Ni3SeO6 (R3, rhombohedral), -0.5% biaxial strain in the (10-10) plane
functional: DFT (PBEsol)
remark: not the ground state
calculated VBM–CBM gap: 0.00 eV

palladium bromide (PdBr2) (C2/c, monoclinic), +1.2% shear strain between [001] and [010]
functional: PBE+D3(BJ)
remark: doubtful
average high-frequency dielectric constant: 7.062
n∞ (orientational average): 2.658

BaSc2TiO6 (R32, rhombohedral)
functional: DFT (PBE)
remark: doubtful
hole effective mass (harmonic mean over directions): 1.669 m_0

TlInClBr (P4mm), +2% uniaxial strain along [001]
functional: DFT (PBE)
volume: 32.1 Å³/atom

Ni4GeSi3 (P21), at 6 GPa
functional: DFT (PBEsol)
longest Ge bond length in the first coordination shell: 2.688 Å
(V − V0)/V0: -3.124 %

Al2Co (I4/mmm, tetragonal)
functional: DFT (PBE)
remark: without LO-TO splitting
ω_max(Γ): 452 1/cm

ordered Hf3Ta0.5Nb0.5C4 (C2/m, monoclinic), -3% biaxial strain in the (001) plane
functional: DFT (PBEsol)
volume: 11.4 Å³/atom

ordered GeS0.25Se0.25Te0.5, two-dimensional crystal
functional: rev-vdW-DF2
lattice parameter a: 4.040 Å
lattice parameter b: 4.301 Å
nearest-neighbor distance averaged over all atoms: 2.600 Å
height difference Δz between the highest and lowest atoms: 8.703 Å
shortest Ge–neighbor distance in the first coordination shell: 2.420 Å
longest Ge bond length in the first coordination shell: 2.795 Å